- α-cristobalite SiO2(101) at a hydroxyl coverage of 4.9 nm⁻² (one OH per silanol Si), reaction Al-O-H* + LaCp3 → Al-O-La(C5H5)2* + CpH (next cycle's ligand exchange; following O-H* + AlMe3 → O-AlMe2* + CH4 and then O-AlMe2* + H2O → O-AlMe(OH)* + CH4 and then O-AlMe(OH)* + H2O → O-Al(OH)2* + CH4; the grafted Al is bonded to one O and one OH of the surface), 1.63 nm² supercell: r²SCAN+rVV10 (remark: the reference surface relaxed to a lower form; the starting fragment isn't quite the equation's) highest occupied level of the slab relative to the vacuum level before the reaction -7.58 eV, lowest unoccupied orbital energy of the unreacted slab on the vacuum scale -1.37 eV, surface-normal dipole of the simulation cell at the TS minus that of the surface before reaction (positive outwards) 0.07 e Å
- hydrogen-terminated germanium (110) with one Ge-H bond per top-layer atom, etch step (*Ge)(*GeH)2Ge• + Cl2(g) → (*Ge)(*GeH)2GeCl + Cl(g) (the dangling bond taking Cl from Cl2), 1.36 nm² surface cell: r²SCAN+rVV10 (remark: its k-points omit Γ, so the gap may be too wide) highest occupied level of the slab relative to the vacuum level before reaction -4.88 eV, slab conduction band minimum (CBM) including surface states, relative to vacuum, before reaction -4.07 eV
- Si(001)-2×1, otherwise clean, reaction F* + H* → HF(g) (recombinative desorption) at neighbouring atoms of two dimers in one row (Si-F and Ge-H), 2.36 nm² supercell: r²SCAN+rVV10 (remark: its k-points omit Γ, so the gap may be too wide; the reference surface relaxed to a lower form) highest occupied level of the slab relative to the vacuum level before the reaction -5.33 eV, lowest unoccupied orbital energy of the unreacted slab on the vacuum scale -4.74 eV, slab HOMO energy vs. vacuum after reaction (any gas-phase product removed) -5.34 eV
- hydrogen-terminated silicon (110) with one Si-H bond per top-layer atom, etch step H2O2(g) → H2O (near the surface, with no covalent bond to it) + O (on the site's own Si and its neighbour Si), with the surface's Si-Si (the named bond) parted (the first reaction of H2O2 near the Si-Si chain bond of (*Si)(*SiH)2Si(OH)), 1.25 nm² surface cell: r²SCAN+rVV10 (remark: its k-points omit Γ, so the gap may be too wide) highest occupied level of the slab relative to the vacuum level before reaction -5.38 eV, slab conduction band minimum (CBM) including surface states, relative to vacuum, before reaction -3.31 eV